Relaxed structures from a DFT study of these cases:
- a Ge dangling bond (backed by two Ge and one Si) with B in place of the Ge near the interface of SiO2 on relaxed Si0.25Ge0.75(001)
- a Ge dangling bond (backed by two Ge and one Si) near the interface of SiO2 on relaxed Si0.25Ge0.75(001)

They can include metastable forms and reference structures, such as a clean host or a free molecule. Learned potentials proposed many of the starting structures, and made any amorphous part.

A periodic cell (BGe69H3O72Si66, charge +1, net moment 1 μB), relaxed in HSE06:
211
Lattice="11.2212 0 0 0 11.2212 0 0.0683 0.5976 30.4881" pbc="T T T"
O 10.465 5.77 0.028
O 11.188 0.282 0.368
Ge 6.675 1.165 0.514
O 5.389 9.285 0.457
O 3.583 11.101 0.469
Si 1.011 1.46 0.839
Si 4.763 4.864 0.762
Si 6.663 6.394 0.819
Si 10.153 10.319 0.838
Si 9.674 4.576 0.937
B 1.623 7.374 1.205
Si 5.876 8.4 1.75
Si 2.785 0.345 1.854
Ge 2.817 5.884 1.882
Ge 8.382 0.165 2.022
Ge 5.65 2.941 1.95
Ge 0.143 8.528 1.967
Ge 11.116 3.079 2.094
Ge 8.322 5.77 2.389
Ge 4.298 7.287 3.304
Ge 7.062 9.833 3.343
Ge 1.603 9.996 3.326
Ge 4.179 1.593 3.36
Ge 1.492 4.411 3.39
Ge 9.728 1.62 3.484
Ge 9.865 7.286 3.499
Ge 7.014 4.17 3.604
Ge 0.038 0.134 4.727
Ge 5.601 11.307 4.711
Si 2.837 2.983 4.793
Ge 5.567 5.736 4.795
Ge 0.035 5.772 4.816
Si 2.921 8.617 4.78
Si 8.459 8.618 4.867
Si 8.453 2.928 4.993
Ge 1.438 1.571 6.149
Ge 7.011 1.483 6.205
Si 4.181 4.354 6.189
Si 9.861 4.367 6.223
Ge 1.479 7.216 6.151
Ge 7.048 7.161 6.166
Si 4.24 9.972 6.177
Si 9.858 9.988 6.178
Ge 0.031 2.965 7.583
Ge 5.601 2.958 7.564
Ge 2.828 5.764 7.582
Ge 8.457 5.756 7.591
Ge 0.03 8.6 7.568
Ge 5.629 8.587 7.563
Ge 8.472 11.342 7.598
Ge 2.85 11.367 7.565
Ge 4.21 1.576 9.021
Ge 9.845 1.567 9.014
Ge 1.442 4.348 9.015
Ge 7.053 4.327 9.002
Ge 4.223 7.189 8.997
Ge 9.833 7.195 9.011
Ge 7.059 9.945 9.011
Ge 1.456 9.966 9.017
Si 2.849 2.989 10.411
Si 8.472 2.962 10.395
Ge 5.613 5.747 10.391
Ge 11.216 5.733 10.408
Si 2.856 8.577 10.406
Si 8.438 8.581 10.405
Ge 0.029 11.368 10.43
Ge 5.642 11.371 10.412
Ge 1.467 1.605 11.809
Ge 7.085 1.593 11.799
Si 9.821 4.321 11.782
Si 4.215 4.361 11.778
Ge 1.452 7.148 11.768
Ge 7.032 7.176 11.779
Si 4.239 9.956 11.762
Si 9.809 9.953 11.75
Ge 8.423 5.712 13.146
Ge 11.181 8.535 13.097
Ge 5.658 3.049 13.168
Ge 11.243 3.004 13.222
Ge 2.829 5.709 13.213
Ge 5.585 8.566 13.193
Ge 2.911 11.38 13.158
Ge 8.487 11.359 13.19
Ge 1.396 9.951 14.424
Ge 4.34 1.602 14.584
Ge 9.843 1.597 14.64
Ge 9.835 7.074 14.553
Ge 4.141 7.184 14.646
Ge 7.085 9.913 14.578
Ge 1.448 4.337 14.732
Ge 7 4.456 14.69
Si 8.504 8.512 15.92
Si 2.663 8.593 15.925
Si 2.885 2.869 16.046
Si 8.433 3.019 15.991
Ge 0.089 11.343 15.95
Ge 5.755 11.362 15.994
Ge 11.241 5.81 16.136
Ge 5.57 5.915 16.151
Ge 3.77 10.371 17.036
Si 2.045 0.862 17.125
Si 10.311 9.493 17.078
Si 7.213 1.548 17.329
Si 0.833 7.827 17.255
Si 4.265 4.29 17.385
Si 7.074 7.377 17.439
Ge 9.918 4.197 17.494
H 10.938 3.153 17.975
O 8.421 0.891 18.26
O 7.772 6.27 18.393
Si 5.549 2.664 18.536
O 3.311 5.066 18.519
O 6.508 8.53 18.479
H 3.977 10.014 18.506
O 9.864 9.901 18.612
O 1.86 0.828 18.784
O 1.012 7.71 18.907
O 4.364 1.614 18.976
Si 8.903 5.492 19.238
Si 9.013 11.063 19.335
Si 2.931 1.597 19.721
O 0.92 5.24 19.7
Si 2.403 4.631 19.786
O 9.957 6.593 19.813
O 2.288 3.051 19.888
O 6.217 3.183 19.918
Si 0.335 6.721 19.991
Si 6.675 9.161 19.96
O 7.716 10.388 20.034
O 10.018 0.575 20.396
O 8.166 4.812 20.523
O 5.231 9.685 20.505
Si 6.719 4.257 20.986
O 7.187 8.033 21.025
O 5.609 5.429 21.074
O 3.193 0.992 21.182
O 3.015 5.13 21.184
O 4.001 7.516 21.32
O 0.671 7.208 21.497
Si 4.251 5.977 21.731
Si 4.453 9.002 21.756
Si 10.582 11.444 21.874
O 3.163 9.838 22.228
O 10.057 9.947 22.152
O 0.959 11.433 22.178
O 6.848 3.483 22.388
Si 2.569 11.345 22.373
Si 6.97 8.016 22.627
O 9.884 1.236 22.913
O 5.576 8.809 22.939
Si 0.534 6.981 23.081
O 6.918 6.494 23.166
O 4.235 5.82 23.347
O 11.049 5.566 23.41
O 8.182 8.674 23.424
Si 9.685 9.19 23.513
O 3.087 0.667 23.812
O 1.959 7.033 23.823
O 10.803 8.074 23.772
Si 6.577 3.04 23.903
O 5.191 2.245 24.082
O 9.726 3.52 24.056
Si 9.318 1.984 24.207
O 7.712 1.97 24.333
Si 10.082 4.982 24.54
Si 3.227 6.323 24.504
Si 7.18 5.928 24.655
O 6.61 4.412 24.796
O 9.672 10.164 24.774
Si 4.078 1.387 24.87
O 8.785 5.874 24.877
O 2.79 5.045 25.387
O 3.954 7.394 25.464
O 9.942 1.369 25.575
O 3.191 2.451 25.702
O 6.546 6.981 25.718
Si 10.275 11.054 25.935
O 10.861 4.859 25.962
O 4.746 11.587 25.954
O 0.653 10.819 26.072
Si 3.202 3.883 26.412
Si 5.221 7.602 26.442
O 5.28 9.164 26.867
O 4.619 4.183 27.128
Si 4.532 10.571 27.21
O 2.931 10.345 27.342
O 9.599 10.585 27.336
Si 10.846 4.862 27.526
Si 1.464 10.954 27.469
O 2.09 3.836 27.58
O 5.055 6.713 27.789
O 1.41 1.297 27.853
O 10.945 3.427 28.231
Si 5.262 5.171 28.22
O 9.399 5.696 28.196
O 0.504 6.088 28.153
O 6.859 4.758 28.279
Si 1.233 2.769 28.427
O 10.105 8.239 28.544
Si 10.271 9.855 28.604
O 0.644 10.125 28.596
O 5.023 11.162 28.655
Si 10.534 6.799 28.988
Si 8.012 5.39 29.178
H 7.407 2.317 29.74
O 4.61 4.985 29.675
O 7.517 6.802 29.792
O 9.551 10.349 29.939
O 1.637 2.796 29.969
O 8.701 4.471 30.31
Si 5.097 11.325 30.294

A periodic cell (BGe69H3O72Si66), relaxed in HSE06:
211
Lattice="11.2212 0 0 0 11.2212 0 0.0683 0.5976 30.4881" pbc="T T T"
O 10.567 5.542 0.21
O 11.153 0.27 0.419
O 3.573 11.103 0.445
Ge 6.668 1.174 0.504
O 5.36 9.284 0.457
Si 4.724 4.87 0.699
Si 0.972 1.464 0.816
Si 6.657 6.382 0.764
B 1.286 7.079 0.778
Si 10.108 10.304 0.839
Si 9.603 4.462 0.946
Si 5.858 8.373 1.728
Si 2.76 0.356 1.818
Ge 2.764 5.945 1.764
Ge 5.621 2.955 1.911
Ge 0.165 8.5 1.892
Ge 8.348 0.157 2.024
Ge 11.046 3.01 2.121
Ge 8.279 5.733 2.361
Ge 4.237 7.268 3.249
Ge 4.159 1.6 3.324
Ge 1.44 4.433 3.31
Ge 7.028 9.82 3.324
Ge 1.574 9.969 3.274
Ge 9.851 7.26 3.43
Ge 9.696 1.568 3.517
Ge 6.968 4.167 3.593
Si 2.811 3.015 4.732
Si 2.901 8.617 4.747
Ge 0.023 11.312 4.712
Ge 5.573 11.307 4.684
Ge 5.517 5.736 4.757
Ge 0.011 5.773 4.781
Si 8.461 8.61 4.818
Si 8.415 2.921 4.979
Ge 1.416 1.581 6.093
Ge 1.457 7.216 6.121
Ge 7.03 7.155 6.111
Si 4.216 9.972 6.149
Ge 6.98 1.477 6.191
Si 4.15 4.358 6.165
Si 9.835 4.365 6.192
Si 9.842 9.968 6.165
Ge 2.829 0.16 7.527
Ge 5.572 2.959 7.542
Ge 11.233 2.965 7.546
Ge 5.62 8.587 7.525
Ge 2.803 5.766 7.56
Ge 8.433 5.758 7.556
Ge 11.234 8.587 7.556
Ge 8.453 11.336 7.575
Ge 4.187 1.576 9
Ge 9.829 1.57 8.986
Ge 1.42 4.345 8.99
Ge 7.034 4.33 8.974
Ge 4.211 7.192 8.966
Ge 9.809 7.188 8.99
Ge 7.041 9.941 8.989
Ge 1.441 9.974 8.987
Si 2.83 2.992 10.391
Si 8.459 2.97 10.371
Ge 11.198 5.731 10.386
Ge 5.599 5.752 10.368
Si 2.848 8.587 10.378
Si 8.421 8.581 10.386
Ge 5.625 11.372 10.388
Ge 11.237 11.374 10.407
Ge 1.439 7.153 11.737
Si 4.229 9.96 11.746
Si 9.796 9.957 11.726
Ge 1.454 1.607 11.794
Ge 7.072 1.597 11.773
Si 9.807 4.327 11.769
Si 4.201 4.365 11.754
Ge 7.017 7.179 11.765
Ge 5.648 3.054 13.145
Ge 8.416 5.725 13.139
Ge 11.173 8.543 13.072
Ge 2.903 11.383 13.146
Ge 11.232 3.011 13.207
Ge 2.818 5.718 13.188
Ge 5.578 8.576 13.185
Ge 8.476 11.364 13.166
Ge 1.385 9.952 14.409
Ge 9.829 7.098 14.545
Ge 4.338 1.607 14.57
Ge 9.834 1.598 14.619
Ge 4.127 7.189 14.628
Ge 7.083 9.926 14.572
Ge 1.441 4.349 14.714
Ge 6.991 4.457 14.671
Si 8.513 8.542 15.928
Si 2.65 8.596 15.916
Ge 0.084 11.351 15.934
Si 2.881 2.878 16.026
Si 8.426 3.017 15.973
Ge 5.761 11.377 15.995
Ge 11.235 5.827 16.121
Ge 5.566 5.924 16.127
Ge 3.767 10.376 17.014
Si 2.043 0.869 17.105
Si 10.314 9.532 17.114
Si 7.223 1.563 17.346
Si 0.823 7.84 17.262
Si 4.268 4.298 17.361
Si 7.066 7.394 17.414
Ge 9.91 4.203 17.463
H 10.931 3.158 17.941
O 8.415 0.932 18.314
O 7.762 6.281 18.36
Si 5.542 2.674 18.527
O 3.311 5.079 18.485
O 6.501 8.55 18.45
H 3.964 10.018 18.485
O 9.912 9.99 18.647
O 1.86 0.823 18.764
O 4.363 1.6 18.925
O 1.011 7.695 18.909
Si 8.886 5.49 19.203
Si 9.018 11.11 19.396
O 0.909 5.206 19.633
Si 2.942 1.587 19.695
Si 2.404 4.626 19.748
O 2.309 3.046 19.847
O 9.951 6.579 19.776
O 6.164 3.187 19.93
Si 6.664 9.163 19.942
Si 0.329 6.679 19.969
O 7.723 10.375 20.037
O 9.959 0.647 20.501
O 8.143 4.803 20.474
O 5.221 9.697 20.479
Si 6.702 4.268 20.98
O 7.149 8.007 20.985
O 3.004 5.134 21.144
O 5.6 5.446 21.064
O 3.223 0.995 21.153
O 3.971 7.525 21.257
O 0.671 7.096 21.485
Si 4.229 5.995 21.701
Si 4.43 9.003 21.72
Si 10.591 11.517 21.966
O 3.147 9.848 22.192
O 10.109 9.999 22.192
O 0.985 11.506 22.169
O 6.875 3.505 22.378
Si 2.589 11.368 22.36
Si 6.949 8.008 22.594
O 5.544 8.784 22.901
O 9.979 1.295 23.077
Si 0.507 6.877 23.072
O 6.953 6.503 23.162
O 4.215 5.854 23.309
O 8.148 8.743 23.33
O 11.051 5.459 23.44
Si 9.679 9.153 23.48
O 10.721 7.965 23.676
O 3.138 0.674 23.789
O 1.927 7.013 23.816
Si 6.61 3.076 23.904
O 5.26 2.215 24.051
Si 9.399 1.976 24.425
O 7.797 2.091 24.361
Si 3.215 6.327 24.493
O 10.005 3.442 24.573
Si 10.197 5.016 24.742
Si 7.201 5.937 24.662
O 6.561 4.45 24.776
O 9.695 10.028 24.796
Si 4.125 1.399 24.854
O 8.792 5.803 24.869
O 2.819 5.037 25.365
O 3.951 7.411 25.431
O 3.242 2.471 25.666
O 6.548 7.013 25.695
O 9.788 1.155 25.764
O 4.784 11.599 25.941
Si 10.242 10.853 26.023
O 11.026 5.322 26.091
O 0.636 10.762 26.119
Si 3.261 3.894 26.405
Si 5.212 7.616 26.423
O 5.241 9.18 26.853
O 4.702 4.213 27.056
Si 4.532 10.603 27.207
O 9.632 10.19 27.365
O 2.927 10.466 27.365
Si 1.444 11.05 27.495
O 2.247 3.841 27.636
Si 10.804 5.178 27.679
O 1.321 1.407 27.767
O 5.032 6.737 27.769
O 9.296 5.67 28.032
O 10.989 3.623 28.147
Si 5.282 5.192 28.195
O 6.85 4.811 28.307
Si 1.199 2.885 28.379
O 0.671 6.121 28.44
Si 10.364 9.739 28.731
O 0.684 10.266 28.689
O 5.056 11.17 28.651
O 10.471 8.168 29.011
Si 8.095 5.472 29.089
O 4.558 4.987 29.624
H 7.414 2.319 29.739
Si 0.262 7.086 29.692
O 7.522 6.845 29.778
O 1.553 2.804 29.945
O 9.511 10.408 29.921
O 8.657 4.485 30.265
Si 5.098 11.33 30.288

A periodic cell (BGe69H3O72Si66, charge -1, net moment 1 μB), relaxed in HSE06:
211
Lattice="11.2212 0 0 0 11.2212 0 0.0683 0.5976 30.4881" pbc="T T T"
O 10.481 5.488 0.093
O 11.147 0.292 0.413
Ge 6.67 1.169 0.517
O 5.37 9.284 0.458
O 3.576 11.107 0.455
Si 4.713 4.883 0.71
B 1.407 7.192 0.662
Si 0.974 1.471 0.827
Si 6.659 6.372 0.771
Si 10.133 10.299 0.843
Si 9.584 4.449 0.924
Ge 2.737 5.994 1.698
Si 5.855 8.364 1.73
Si 2.757 0.351 1.829
Ge 0.234 8.483 1.814
Ge 5.619 2.96 1.913
Ge 8.361 0.144 2.028
Ge 11.052 3.027 2.123
Ge 8.295 5.74 2.362
Ge 4.225 7.247 3.232
Ge 4.158 1.601 3.328
Ge 1.48 4.45 3.277
Ge 7.032 9.81 3.325
Ge 1.56 9.958 3.263
Ge 9.881 7.296 3.381
Ge 9.703 1.573 3.511
Ge 6.977 4.172 3.588
Si 2.798 3.01 4.729
Ge 5.513 5.734 4.749
Ge 0.011 5.771 4.74
Si 2.903 8.613 4.732
Ge 0.023 11.307 4.708
Ge 5.573 11.3 4.68
Si 8.468 8.589 4.808
Si 8.42 2.922 4.976
Ge 1.417 1.571 6.093
Ge 7.029 7.149 6.105
Ge 1.452 7.207 6.1
Si 4.214 9.963 6.144
Ge 6.982 1.474 6.183
Si 4.148 4.349 6.157
Si 9.846 4.372 6.176
Si 9.837 9.961 6.157
Ge 2.828 0.149 7.524
Ge 5.572 2.954 7.536
Ge 11.233 2.964 7.537
Ge 2.8 5.763 7.547
Ge 8.435 5.752 7.547
Ge 5.618 8.58 7.519
Ge 11.235 8.58 7.543
Ge 8.452 11.331 7.569
Ge 4.186 1.57 8.995
Ge 9.829 1.569 8.979
Ge 1.42 4.342 8.983
Ge 7.036 4.325 8.969
Ge 4.206 7.188 8.96
Ge 9.809 7.184 8.983
Ge 7.038 9.936 8.984
Ge 1.44 9.963 8.984
Si 2.83 2.988 10.387
Si 8.458 2.965 10.369
Ge 5.598 5.747 10.361
Ge 11.197 5.728 10.381
Si 2.845 8.579 10.378
Si 8.421 8.577 10.382
Ge 5.624 11.367 10.385
Ge 11.235 11.368 10.4
Ge 1.437 7.147 11.738
Si 4.227 9.955 11.745
Si 9.796 9.954 11.724
Ge 1.453 1.602 11.789
Ge 7.071 1.591 11.771
Si 9.807 4.324 11.767
Si 4.2 4.362 11.752
Ge 7.016 7.174 11.761
Ge 5.647 3.05 13.143
Ge 8.415 5.723 13.138
Ge 11.172 8.54 13.072
Ge 2.901 11.379 13.145
Ge 11.232 3.007 13.205
Ge 2.816 5.713 13.188
Ge 5.577 8.571 13.184
Ge 8.475 11.36 13.166
Ge 1.383 9.948 14.411
Ge 9.827 7.097 14.547
Ge 4.336 1.604 14.57
Ge 9.833 1.594 14.62
Ge 4.125 7.186 14.629
Ge 7.082 9.922 14.574
Ge 1.439 4.344 14.715
Ge 6.99 4.453 14.67
Si 8.512 8.541 15.934
Si 2.649 8.592 15.92
Ge 0.084 11.349 15.938
Si 2.879 2.874 16.029
Si 8.424 3.012 15.974
Ge 5.76 11.374 15.997
Ge 11.235 5.826 16.123
Ge 5.565 5.922 16.128
Ge 3.767 10.373 17.018
Si 2.044 0.866 17.11
Si 10.314 9.531 17.12
Si 0.821 7.838 17.269
Si 7.222 1.56 17.351
Si 4.265 4.296 17.36
Si 7.063 7.394 17.418
Ge 9.906 4.202 17.463
H 10.924 3.158 17.95
O 8.413 0.935 18.327
O 7.757 6.281 18.369
Si 5.542 2.676 18.528
O 3.31 5.077 18.488
O 6.5 8.55 18.456
H 3.962 10.017 18.491
O 9.914 9.994 18.656
O 1.863 0.822 18.771
O 4.367 1.601 18.934
O 1.01 7.693 18.919
Si 8.883 5.488 19.205
Si 9.019 11.111 19.405
O 0.908 5.202 19.638
Si 2.945 1.587 19.702
Si 2.404 4.626 19.751
O 9.949 6.577 19.777
O 2.311 3.046 19.854
O 6.164 3.194 19.93
Si 6.665 9.161 19.949
Si 0.327 6.675 19.977
O 7.725 10.371 20.046
O 9.957 0.648 20.513
O 8.142 4.806 20.481
O 5.223 9.699 20.486
Si 6.7 4.272 20.985
O 7.146 8.004 20.99
O 3.004 5.136 21.146
O 5.598 5.451 21.067
O 3.225 0.997 21.161
O 3.968 7.529 21.259
O 0.663 7.085 21.494
Si 4.227 5.999 21.707
Si 4.43 9.004 21.726
Si 10.592 11.52 21.98
O 3.147 9.852 22.197
O 10.115 10 22.201
O 0.987 11.511 22.174
O 6.868 3.507 22.38
Si 2.592 11.373 22.371
Si 6.95 8.006 22.601
O 5.544 8.782 22.905
O 9.982 1.296 23.091
Si 0.502 6.871 23.085
O 6.958 6.502 23.168
O 4.214 5.859 23.312
O 8.148 8.75 23.328
O 11.049 5.455 23.461
Si 9.679 9.155 23.49
O 10.718 7.964 23.682
O 3.141 0.676 23.798
O 1.928 7.015 23.815
Si 6.607 3.079 23.908
O 5.255 2.221 24.052
Si 9.394 1.975 24.441
O 7.792 2.09 24.356
Si 3.213 6.329 24.5
O 9.997 3.442 24.588
Si 7.202 5.942 24.674
O 6.562 4.453 24.778
Si 10.197 5.016 24.771
O 9.691 10.032 24.802
Si 4.126 1.405 24.867
O 8.792 5.808 24.878
O 2.814 5.037 25.361
O 3.95 7.415 25.431
O 3.241 2.48 25.668
O 6.543 7.023 25.693
O 9.764 1.149 25.778
O 4.793 11.609 25.948
Si 10.232 10.849 26.041
O 11.027 5.323 26.111
O 0.628 10.781 26.114
Si 3.26 3.902 26.414
Si 5.207 7.622 26.432
O 5.234 9.189 26.849
O 4.702 4.227 27.05
Si 4.526 10.611 27.217
O 2.92 10.483 27.344
O 9.629 10.171 27.372
Si 1.438 11.068 27.495
O 2.253 3.852 27.645
Si 10.812 5.199 27.712
O 1.329 1.428 27.754
O 5.029 6.741 27.77
O 9.286 5.651 28.031
O 10.999 3.636 28.167
Si 5.285 5.196 28.202
O 6.852 4.816 28.285
Si 1.206 2.896 28.395
O 0.685 6.146 28.439
Si 10.369 9.73 28.748
O 0.674 10.296 28.683
O 5.047 11.173 28.658
O 10.482 8.168 29.031
Si 8.092 5.461 29.098
O 4.571 4.984 29.629
H 7.41 2.302 29.744
Si 0.294 7.091 29.74
O 7.51 6.835 29.777
O 9.513 10.423 29.923
O 1.575 2.8 29.953
O 8.596 4.452 30.28
Si 5.097 11.329 30.302

A periodic cell (BGe69H3O72Si66, charge -2), relaxed in HSE06:
211
Lattice="11.2212 0 0 0 11.2212 0 0.0683 0.5976 30.4881" pbc="T T T"
O 10.5 5.448 0.031
O 11.146 0.321 0.4
O 5.404 9.298 0.446
Ge 6.681 1.181 0.534
O 3.592 11.122 0.45
B 1.451 7.24 0.611
Si 4.716 4.904 0.709
Si 0.982 1.483 0.841
Si 6.668 6.378 0.774
Si 10.155 10.309 0.836
Si 9.603 4.454 0.916
Ge 2.742 6.071 1.618
Si 5.858 8.372 1.727
Ge 0.305 8.493 1.743
Si 2.768 0.35 1.829
Ge 5.616 2.974 1.924
Ge 8.375 0.141 2.038
Ge 11.068 3.044 2.14
Ge 8.32 5.758 2.357
Ge 4.224 7.252 3.21
Ge 4.157 1.604 3.337
Ge 1.524 4.477 3.255
Ge 7.036 9.807 3.33
Ge 1.568 9.958 3.251
Ge 9.906 7.335 3.357
Ge 9.714 1.58 3.513
Ge 6.994 4.185 3.58
Si 2.782 2.998 4.734
Ge 5.507 5.73 4.74
Ge 0.014 5.772 4.709
Si 2.908 8.612 4.722
Ge 0.023 11.298 4.709
Ge 5.574 11.3 4.679
Si 8.461 8.576 4.81
Si 8.427 2.928 4.975
Ge 1.419 1.559 6.099
Ge 7.022 7.144 6.106
Ge 1.448 7.203 6.085
Si 4.213 9.957 6.145
Ge 6.985 1.477 6.176
Si 4.146 4.335 6.151
Si 9.858 4.382 6.169
Si 9.827 9.954 6.155
Ge 5.569 2.949 7.532
Ge 11.232 2.959 7.529
Ge 8.432 5.747 7.541
Ge 2.798 5.758 7.536
Ge 5.607 8.573 7.519
Ge 11.234 8.575 7.537
Ge 2.822 11.349 7.529
Ge 8.449 11.327 7.565
Ge 4.183 1.561 8.989
Ge 9.825 1.567 8.976
Ge 1.419 4.337 8.978
Ge 7.035 4.319 8.968
Ge 4.195 7.183 8.959
Ge 9.806 7.18 8.979
Ge 1.437 9.946 8.991
Ge 7.032 9.932 8.979
Si 2.829 2.982 10.382
Si 8.454 2.959 10.371
Ge 5.591 5.741 10.358
Ge 11.194 5.722 10.377
Si 2.835 8.564 10.386
Si 8.418 8.574 10.378
Ge 5.616 11.358 10.383
Ge 11.23 11.361 10.397
Ge 1.429 7.136 11.747
Si 4.221 9.946 11.744
Si 9.79 9.949 11.724
Ge 1.449 1.596 11.784
Ge 7.064 1.583 11.77
Si 9.803 4.32 11.766
Si 4.196 4.354 11.752
Ge 7.011 7.169 11.757
Ge 5.642 3.043 13.142
Ge 8.411 5.718 13.137
Ge 11.162 8.534 13.073
Ge 2.895 11.372 13.142
Ge 11.228 3 13.205
Ge 2.81 5.697 13.191
Ge 5.571 8.563 13.184
Ge 8.469 11.352 13.165
Ge 1.375 9.943 14.411
Ge 4.329 1.598 14.57
Ge 9.828 1.586 14.618
Ge 9.819 7.094 14.551
Ge 4.117 7.177 14.627
Ge 7.076 9.915 14.575
Ge 1.436 4.332 14.72
Ge 6.983 4.448 14.67
Si 8.505 8.535 15.94
Si 2.642 8.585 15.919
Ge 0.08 11.343 15.942
Si 2.873 2.863 16.035
Si 8.417 3.005 15.972
Ge 5.754 11.367 15.997
Ge 11.23 5.821 16.122
Ge 5.559 5.918 16.129
Ge 3.76 10.365 17.021
Si 2.039 0.858 17.118
Si 10.308 9.525 17.123
Si 7.217 1.553 17.349
Si 0.816 7.831 17.269
Si 4.26 4.289 17.358
Si 7.055 7.39 17.422
Ge 9.897 4.199 17.46
H 10.912 3.158 17.962
O 8.408 0.933 18.334
O 7.747 6.281 18.381
Si 5.539 2.672 18.524
O 3.306 5.067 18.494
O 6.493 8.547 18.466
H 3.953 10.007 18.494
O 9.912 9.99 18.662
O 1.86 0.816 18.784
O 4.366 1.598 18.946
O 1.009 7.685 18.922
Si 8.879 5.484 19.204
Si 9.018 11.109 19.407
O 0.905 5.194 19.646
Si 2.944 1.582 19.709
Si 2.401 4.62 19.757
O 9.946 6.571 19.78
O 2.31 3.041 19.874
O 6.161 3.198 19.925
Si 0.323 6.669 19.978
Si 6.663 9.161 19.954
O 7.724 10.371 20.053
O 9.955 0.647 20.517
O 8.142 4.803 20.485
O 5.224 9.702 20.497
Si 6.697 4.272 20.981
O 7.146 8.007 20.998
O 3.002 5.141 21.15
O 5.596 5.454 21.066
O 3.226 0.991 21.169
O 3.969 7.531 21.266
O 0.657 7.081 21.497
Si 4.227 6 21.71
Si 4.432 9.006 21.736
Si 10.59 11.517 21.983
O 3.148 9.851 22.211
O 10.116 9.995 22.198
O 0.986 11.508 22.18
O 6.859 3.506 22.376
Si 2.591 11.372 22.38
Si 6.953 8.007 22.608
O 5.547 8.783 22.914
O 9.98 1.292 23.095
Si 0.499 6.864 23.088
O 6.961 6.501 23.17
O 4.216 5.859 23.315
O 8.152 8.749 23.336
O 11.04 5.452 23.462
Si 9.684 9.155 23.493
O 10.722 7.964 23.685
O 3.137 0.68 23.805
O 1.927 7.004 23.814
Si 6.601 3.08 23.906
O 5.247 2.227 24.049
O 7.783 2.085 24.347
Si 9.385 1.972 24.443
Si 3.214 6.324 24.505
O 9.983 3.442 24.584
Si 7.201 5.944 24.679
O 6.564 4.453 24.776
Si 10.194 5.014 24.778
O 9.704 10.044 24.794
Si 4.126 1.406 24.875
O 8.791 5.812 24.883
O 2.821 5.03 25.362
O 3.946 7.416 25.43
O 3.244 2.478 25.68
O 6.537 7.029 25.688
O 9.746 1.151 25.783
O 4.807 11.609 25.942
Si 10.234 10.854 26.046
O 11.031 5.316 26.109
O 0.63 10.81 26.109
Si 3.27 3.903 26.426
Si 5.202 7.625 26.437
O 5.226 9.191 26.848
O 4.718 4.228 27.045
Si 4.529 10.62 27.222
O 2.922 10.511 27.332
O 9.633 10.159 27.365
Si 1.438 11.089 27.497
O 2.269 3.86 27.658
Si 10.824 5.223 27.72
O 1.324 1.448 27.762
O 5.029 6.738 27.767
O 9.29 5.661 28.019
O 11.015 3.662 28.181
Si 5.301 5.195 28.204
O 6.87 4.827 28.268
Si 1.215 2.914 28.414
O 0.701 6.189 28.407
O 0.672 10.305 28.669
O 5.057 11.185 28.653
Si 10.37 9.733 28.753
O 10.474 8.176 29.05
Si 8.104 5.47 29.099
O 4.595 4.973 29.627
Si 0.319 7.107 29.744
H 7.42 2.315 29.759
O 7.513 6.842 29.771
O 9.517 10.453 29.912
O 1.592 2.815 29.967
O 8.597 4.457 30.279
Si 5.114 11.343 30.305
